DFT results

OH-terminated amorphous SiO2 (4.1 OH nm⁻²), reaction O-H* + SiH3Cl → O-SiH2Cl* + H2, simulation cell cross-section 1.45 nm² by ωB97M-V//r2SCAN+rVV10 (remark: r2SCAN+rVV10 missed its lab check on barriers; one patch of a glass that a learned potential made; the slab has a lower form) -> activation barrier from the adsorbed state 1.32 eV, ΔETS (vs. separated reactants) 0.73 eV
(100)-oriented silicon (2×1 surface, 1 NH2 + 1 H on each dimer, all NH2 on one side of the dimer row), etch step (*Si)2(*SiH)Si(NH2) + HF(g) + H2O(g) → (*Si)(*SiH)SiF(NH2) + *SiH + H2O(g) (HF breaking the Si-Si back bond, with H2O as the proton's relay), supercell cross-section 1.18 nm² by rev-vdW-DF2//r2SCAN+rVV10 (remark: r2SCAN+rVV10 missed its lab check on barriers) -> activation energy from the adsorbed state 1.86 eV, transition state energy ETS referenced to the free reactants 0.60 eV, transition-state energy relative to the adsorbed products 1.57 eV